Computed values

With DFT-r2SCAN, we obtain for Na2C2O4(CO3) [P-1] (species: CO2, start: crystal) (remark: the crystal is unstable) a decomposition energy per CO2 released of -0.27 eV per molecule.